Simulation summary

hybrid DFT (HSE06) run on c-In₂O₃, interstitial O, charge -1, spin 1/2, about C1 symmetry, nucleus: In with 7 O at 2.18 to 2.43 Å, 2.43 Å from the atom with the most spin (remark: this charge is never the stable one) finished: quadrupole coupling eQVzz/h of ¹¹⁵In = 132 MHz, field-gradient asymmetry η = 0.23, net spin on the atom (in its Voronoi cell) = -0.003 electrons, net s spin on the atom (in its PAW sphere) = -0.002 electrons, net p spin on the atom (in its PAW sphere) = -0.002 electrons
PBEsol on HSE06 geometries run on InGaZnO₄ (P2/m), Ga vacancy defect, Ga and Zn ordered in rows, charge -2, spin 1/2, about Cs symmetry, nucleus: In with 6 O at 2.10 to 2.25 Å, 3.49 Å from the atom with the most spin (remark: this charge is never the stable one; a lower, rearranged state exists; the state is in doubt) finished: quadrupole coupling eQVzz/h of ¹¹⁵In = 190 MHz, net spin on the atom (in its Voronoi cell) = -0.001 electrons